Calculated properties

DFT (PBE) gives VSi in Fm-3m a D$_{calc}$ of 4.500 g/cm^3, a mean distance to the closest neighbouring atom of 2.443 Å, a unit-cell parameter a of 4.886 Å and an average distance from the Si site to its 6 nearest neighbors of 2.443 Å.
DFT (PBE) gives Zr$_{2}$Nb$_{2}$CrC$_{5}$ in R-3m (remark: doubtful) a D$_{calc}$ of 7.027 g/cm^3, a mean distance to the closest neighbouring atom of 2.229 Å, a unit-cell parameter a of 3.209 Å, a c of 38.18 Å and an average distance from the Cr site to its 6 nearest neighbors of 2.135 Å.
DFT (PBE) predicts that Rb$_{4}$VS$_{4}$ in P-43m (under biaxial strain of -2% in the (110) plane) has a D$_{calc}$ of 2.933 g/cm^3, a mean distance to the closest neighbouring atom of 2.720 Å, a shortest bond length from V to its first coordination sphere of 2.246 Å, a longest V bond length in the first coordination shell of 2.246 Å and a perpendicular strain ε$_{⊥}$ along the (110) normal of 1.799 %.
DFT (PBEsol) predicts that Ga$_{3}$NP$_{2}$ in P3m1 has a D$_{calc}$ of 4.616 g/cm^3, a mean distance to the closest neighbouring atom of 2.153 Å, a unit-cell parameter a of 3.639 Å, a c of 8.943 Å and an average Ga-site bond length (first coordination sphere) of 2.218 Å.
DFT (PBE) predicts that Ba3Hf2SnO9 in P4/mmm has a D$_{calc}$ of 7.729 g/cm^3, a mean distance to the closest neighbouring atom of 2.267 Å, a unit-cell parameter a of 4.203 Å, a c of 12.55 Å and an average distance from the Hf site to its 5 nearest neighbors of 2.099 Å.
r2SCAN+D3(BJ) gives Bi$_{2}$In$_{4}$SeTe$_{8}$ in Cm a D$_{calc}$ of 6.817 g/cm^3, a mean distance to the closest neighbouring atom of 2.900 Å, a unit-cell parameter a of 22.23 Å, a cell length b of 4.269 Å, a c of 11.30 Å and a conventional-cell β of 116.0 °.
r2SCAN+rVV10 predicts that SnMoSe3Te in P3m1 has a D$_{calc}$ of 6.398 g/cm^3, a mean distance to the closest neighbouring atom of 2.736 Å, a unit-cell parameter a of 3.377 Å, a c of 15.22 Å and an average distance from the Sn site to its 6 nearest neighbors of 3.039 Å.
DFT (PBEsol) gives TaTi$_{2}$CoSi$_{4}$ in Pmmm a D$_{calc}$ of 6.830 g/cm^3, a mean distance to the closest neighbouring atom of 2.488 Å, a unit-cell parameter a of 3.588 Å, a cell length b of 4.249 Å, a c of 7.144 Å and an average distance from the Co site to its 12 nearest neighbors of 2.639 Å.
r2SCAN meta-GGA gives Co4SiGe3 in Pm a D$_{calc}$ of 8.039 g/cm^3, a mean distance to the closest neighbouring atom of 2.306 Å, a unit-cell parameter a of 5.340 Å, a cell length b of 3.066 Å, a c of 6.077 Å and a conventional-cell β of 90.14 °.
r2SCAN meta-GGA gives K$_{3}$NaCuCl$_{6}$ in R-3m a D$_{calc}$ of 2.240 g/cm^3, a mean distance to the closest neighbouring atom of 2.663 Å, a unit-cell parameter a of 12.59 Å, a c of 6.751 Å and an average distance from the Cu site to its 6 nearest neighbors of 2.478 Å.
DFT (PBEsol) gives LiMg$_{7}$ in P-6m2 a D$_{calc}$ of 1.669 g/cm^3, a mean distance to the closest neighbouring atom of 3.117 Å, a unit-cell parameter a of 6.341 Å, a c of 5.059 Å and an average distance from the Li site to its 12 nearest neighbors of 3.140 Å.
PBE+D3(BJ) gives Ba2AuScCl8 in P4mm a D$_{calc}$ of 4.079 g/cm^3, a mean distance to the closest neighbouring atom of 2.695 Å, a unit-cell parameter a of 4.980 Å, a c of 13.14 Å and an average distance from the Sc site to its 5 nearest neighbors of 2.470 Å.
DFT (PBEsol) predicts that NaCuCr$_{2}$F$_{8}$ in Immm has a D$_{calc}$ of 3.829 g/cm^3, a mean distance to the closest neighbouring atom of 1.954 Å, a unit-cell parameter a of 6.110 Å, a cell length b of 6.723 Å, a c of 7.232 Å and an average distance from the Cu site to its 4 nearest neighbors of 2.059 Å.
DFT (PBE) gives Pd$_{3}$Ga$_{2}$Sb$_{2}$ in C2/m a D$_{calc}$ of 8.226 g/cm^3, a mean distance to the closest neighbouring atom of 2.570 Å, a unit-cell parameter a of 13.00 Å, a cell length b of 3.994 Å, a c of 6.199 Å and a conventional-cell β of 118.2 °.
DFT (PBEsol) predicts that Ti2TaMoAl12 in P4/mmm has a D$_{calc}$ of 4.712 g/cm^3, a mean distance to the closest neighbouring atom of 2.689 Å, a unit-cell parameter a of 3.803 Å, a c of 16.98 Å and an average distance from the Ta site to its 12 nearest neighbors of 2.809 Å.
DFT (PBEsol) predicts that Zr$_{3}$GeO$_{8}$ in C2/m has a D$_{calc}$ of 5.544 g/cm^3, a mean distance to the closest neighbouring atom of 1.981 Å, a unit-cell parameter a of 9.404 Å, a cell length b of 6.340 Å, a c of 4.765 Å and a conventional-cell β of 90.17 °.